Computed values

Calculations on ordered In0.875Al0.125As (space group F-43m, No. 216) with TASK yield a theoretical bandgap of 0.95 eV. Calculations on MgIn2ZrN4 (space group I-42m, No. 121) with PBE0 yield a theoretical bandgap of 3.14 eV. With PBEsol+DMFT, we obtain for WC-type NbN (-2% biaxial strain in the (10-10) plane) a theoretical bandgap of 0.00 eV. In experiments on unstrained NbN (δ, cubic, Fm-3m), the band gap is 0 eV (a metal, no gap). Calculations on Ca6ZrSe8 (space group Fm-3m, No. 225) (at 4 GPa) with PBEsol0 yield a theoretical bandgap of 2.93 eV. With PBEsol+DMFT, we obtain for MnAgZnIn (space group P4mm, No. 99) (-1.5% uniaxial strain along [110]) a theoretical bandgap of 0.00 eV. Calculations on TaRh (space group P4/mmm, No. 123) (on the lattice of VRh) with HSE06 yield a theoretical bandgap of 0.00 eV. When unstrained TaRh (phase not stated) is measured, the band gap is 0 eV (a metal, no gap). With HSE06, we obtain for SrCaCuGa (space group Amm2) (on the lattice of SrCaPdGa) a theoretical bandgap of 0.00 eV. With HISS, we obtain for GeSi4C5 (space group R3m) (on the lattice of SnSi4C5) a theoretical bandgap of 2.59 eV. With LDA, we obtain for K2TlAsF6 (space group R3, No. 146) a theoretical bandgap of 3.70 eV. With PBEsol+DMFT, we obtain for SrMnSnSb (space group Cmcm, No. 63) a theoretical bandgap of 0.00 eV. With PBEsol, we obtain for YCd2BiO6 (space group R3, No. 146) a theoretical bandgap of 1.07 eV. Calculations on Ba2PdGe (space group R3m, No. 160) with HSE06 yield a theoretical bandgap of 0.00 eV. With HSE06, we obtain for Sn3Si2Ge (space group Imm2, No. 44) (-1% biaxial strain in the (001) plane) a theoretical bandgap of 0.74 eV. Calculations on Ga2NAs (space group P3m1, No. 156) (+1.5% biaxial strain in the (11-20) plane, other dimensions held) with LAK yield a theoretical bandgap of 0.00 eV. With PBE0, we obtain for SnGeSi4 (space group I-4m2, No. 119) (+3.6% shear strain between [110] and [001]) a theoretical bandgap of 1.38 eV. Calculations on Cd2SeTe (space group R3m) (-2% uniaxial strain along [0001]) with HSE06 yield a theoretical bandgap of 1.10 eV.